compound	symmetry	case	functional	result
orthorhombic Ag3Sn	-	-1.2% biaxial strain parallel to (001)	DFT (PBEsol)	longest distance from Sn to its first shell of neighbours 3.013 Å; strain normal to the (001) plane 1.540 %
Pt3Sn2Zn3	Pmm2	-1.6% [100] uniaxial strain	DFT (PBEsol)	longest distance from Sn to its first shell of neighbours 3.375 Å; mean transverse strain 0.982 %
Ba3O9SnTi2	Pmm2	-0.8% [100] uniaxial strain	DFT (PBE)	longest distance from Sn to its first shell of neighbours 2.124 Å; mean transverse strain 0.257 %
α-SnSe	Pnma	-	rev-vdW-DF2	longest distance from Sn to its first shell of neighbours 2.833 Å
CGe3Si3Sn	Pmm2	-1.2% biaxial strain parallel to (001)	r2SCAN meta-GGA	longest distance from Sn to its first shell of neighbours 2.566 Å; strain normal to the (001) plane 0.864 %
Ag11CuSn4	Pmm2	-2.4% biaxial strain parallel to (001)	DFT (PBE)	longest distance from Sn to its first shell of neighbours 3.141 Å; strain normal to the (001) plane 2.942 %
ottemannite Sn2S3	Pnma	+1% biaxial strain in the (010) plane	rVV10	longest distance from Sn to its first shell of neighbours 3.411 Å; strain normal to the (010) plane -0.504 %
CdPbSnTe3	Cm	+4.5% [100] uniaxial strain	DFT (PBEsol)	longest distance from Sn to its first shell of neighbours 3.373 Å; mean transverse strain -0.767 %